First-principles data

- Hf5Ru4In [P4/mmm], (101) surface, 9.4 Å film: MS-PBEl workfunction 3.58 eV